| formula | system | functional | result |
|---|---|---|---|
| wurtzite gallium nitride | neutral H interstitial, supercell of 36 atoms, under nitrogen-rich conditions | MACE-MPA-0 (machine-learned potential) | energy of formation 1.38 eV |
| delafossite RhCuO₂ | neutral Rh self-interstitial, cell size N_atoms = 28 | GGA-PBE | max. displacement of host atoms 2.475 Å |